First-principles data

PBE+D4 predicts that a Bi atom occupying a S lattice site in ordered GaTe₀.₇₅S₀.₂₅ (space group P3m1) (1 in 4) (remark: doubtful) has a cell spin magnetic moment of 0.226 Bohr magnetons and a largest single-site spin moment (m_max) of 0.045 Bohr magnetons.

SevenNet-0 (machine-learned potential) gives a neutral vacancy on the Ta sublattice in aluminum tantalate (AlTaO₄) (space group Pbcn) (48-atom cell, from the pure elements) an energy of formation of 17.43 eV.

GGA-PBE predicts that ordered Si₀.₅Ge₀.₁₂₅Sn₀.₃₇₅ (space group Cm) has an a-axis length of 8.422 Å, a lattice parameter b of 8.351 Å and a unit-cell edge length c of 5.975 Å.

GGA-PBE predicts that the (101̄0) surface of iridium aluminum silicide Ir₂AlSi₂ (space group P3̄m1) (10.7 Å film) (remark: doubtful: it includes the strain energy of another functional's geometry) has a surface formation energy of 1.74 J/m^2.